1. AgPd2Rh3Se8 (R3m): DFT-r2SCAN interband ε2 at 3 eV 12, interband ε2 at 5 eV 4.3
2. Ti5CSb3 (P63/mcm): DFT-r2SCAN interband ε2 at 3 eV 13, interband ε2 at 5 eV 11